First-principles data

r²SCAN+D4 gives Li2Te(10-13) surface (P6_3/mmc, no. 194) (remark: perhaps lowered by a distortion) a surface energy σ of 0.33 J/m^2. r²SCAN+rVV10 gives L10 CuAu (P4/mmm, no. 123) an a-axis plasma frequency of 8.90 eV, a plasma frequency along the b axis of 8.90 eV, a plasma frequency along the c axis of 8.62 eV and a ħω_p (largest principal component) of 8.90 eV. anisotropic Eliashberg theory in r²SCAN gives hexagonal close-packed Al a Tc (anisotropic Eliashberg, r2SCAN, any SOC correction included) of 0.8 K. r2SCAN gives NaBaMgGaS4 (I-4) an electronic dielectric constant of 4.40, a minimum optical phonon frequency at q = 0 of 92 cm^-1, a top of the phonon spectrum at Γ with the LO–TO correction applied of 411 cm^-1 and an average frequency ω_avg of the polar lattice vibrations of 137 cm^-1.